DFT results

Ga2O3 in the amorphous state, Ga atom (neighbours O at 1.80, 1.85, 1.88 and 1.93 Å; nearest metal Ga at 2.98 Å; 7.28 Å from the defect) at an O vacancy (charge +1; the missing O was bonded to 3 Ga; nearest metals Ga at 1.9 Å, Ga at 2.2 Å, Ga at 3.1 Å, Ga at 3.1 Å and Ga at 3.2 Å) by r2SCAN (remark: a learned potential made the glass; this form is never the stable one in HSE06) -> s-projected atomic spin population (PAW sphere) 0.013 electrons, p contribution to the atom's net spin in its projector augmented-wave (PAW) sphere 0.013 electrons, d component of the site-projected spin magnetisation (PAW sphere) 0.003 electrons